At the r2SCAN+rVV10+SOC level, a (100) slab of IrPtSi2Zr2 (space group No. 31) (7.8 Å thick film) shows a density of states within about 0.2 eV of the Fermi energy of 0.631 states/eV per atom.